With TM, we obtain for a (0001) slab of PdCo₃ (ca. 8 Å thick, outermost palladium exchanged for tungsten) a vacuum work function of 5.25 eV.
Calculations on a ZnIrMg(110) slab (I4mm) (film thickness 17.8 Å) with DFT-PBEsol yield a vacuum work function of 4.42 eV.
With r²SCAN+rVV10+SOC, we obtain for a ZnCuBa₄(101) slab (P4/mmm) (film thickness 11.5 Å) a vacuum work function of 2.52 eV.
With DFT-r2SCAN, we obtain for an Al₃PdSr(100) slab (I4mm) (film thickness 13.0 Å) a vacuum work function of 3.81 eV.
Calculations on a Zn₃NbTi₂(110) slab (P4/mmm) (film thickness 6.0 Å) with DFT-PBEsol yield a vacuum work function of 4.01 eV.
Calculations on a MoW₄Nb(112̄0) slab (P3m1) (film thickness 6.7 Å) with r²SCAN+SOC yield a vacuum work function of 4.79 eV.
With DFT-HSE06, we obtain for the (110) surface of AuAgSb (F-43m) (13.6 Å film) a vacuum work function of 4.85 eV.
With DFT-PBEsol, we obtain for an Al₂PdLa₂(001) slab (C2/m) (film thickness 9.2 Å) (remark: doubtful: the cells may differ in a second way, such as a distortion that only some of them made, so their differences needn't come from the stated change) a vacuum work function of 2.99 eV.
Calculations on a neutral Ga vacancy (VGa) (site 1 of 3) in a sheet of ordered In₀.₂₅Ga₀.₇₅Se (32 atoms per supercell) with r²SCAN+rVV10 (remark: doubtful) yield a vacuum work function of 5.91 eV.
With r²SCAN+D3(BJ), we obtain for the (100) surface of Sr2Cu3O5 (Cmmm) (7.8 Å film) a vacuum work function of 4.27 eV.
With DFT-PBEsol, we obtain for a La₅As₄S(110) slab (I4/mmm) (film thickness 12.1 Å) a vacuum work function of 3.27 eV.
Calculations on the (11-20) surface of BaLaPd2Sb2 (P-3m1) (4.6 Å film) with DFT-HSE06 yield a vacuum work function of 4.29 eV.
Calculations on a FeRuSi(100) slab (Cmcm) (film thickness 5.7 Å) with DFT-HSE06 (remark: doubtful) yield a vacuum work function of 4.95 eV.
Calculations on a CrPdO₄(100) slab (I4₁md) (film thickness 9.5 Å) with optB88-vdW yield a vacuum work function of 6.24 eV.
Calculations on the (101) surface of Zr6C2N (P42/mnm) (9.5 Å film) with DFT-PBEsol yield a vacuum work function of 3.25 eV.
Calculations on the (110) surface of Ti2Pt2GaSb (I-42d) (4.3 Å film) with WC yield a vacuum work function of 3.90 eV.
With DFT (LDA), we obtain for a FeTa(110) slab (Pm3̄m) (film thickness 10.7 Å) a vacuum work function of 4.68 eV.
With DFT-PBEsol, we obtain for an IrYGe(010) slab (Pnma) (film thickness 6.4 Å) a vacuum work function of 3.95 eV.
Calculations on an Al₄Co₅W(110) slab (P4/mmm) (film thickness 3.9 Å) with DFT-r2SCAN yield a vacuum work function of 4.51 eV.
Calculations on a Ni₅ZrSc₄(110) slab (P4/mmm) (film thickness 8.8 Å) with DFT-PBEsol yield a vacuum work function of 3.55 eV.
With DFT-HSE06, we obtain for a Mo₅Nb₄Ti(110) slab (P4/mmm) (film thickness 4.5 Å) a vacuum work function of 4.48 eV.
Calculations on a GaPtBa₂(112̄0) slab (R3m) (film thickness 9.0 Å) with HISS yield a vacuum work function of 2.59 eV.
With DFT-HSE06, we obtain for a (100) slab of MnYSiN (thickness t ≈ 7 Å (ordered-cell indices), Fe substitution at the outermost Mn sites) (remark: doubtful) a vacuum work function of 3.61 eV.
With DFT-PBEsol, we obtain for an ordered LaTe₀.₇₅S₀.₂₅(112̄0) slab (R3̄m) (film thickness 6.5 Å) a vacuum work function of 2.72 eV.